Calculated properties

We ran rev-vdW-DF2 on ZrSSe (space group P63mc) (on the lattice of SnSSe) and found that its electron band mass is 0.71 m_e.
We ran PET-MAD-S 1.6 (machine-learned potential) on YPd6Sb (space group P4/mmm) (-2.4% uniaxial strain along [001]) and found that its atomic volume is 16.6 Å³/atom.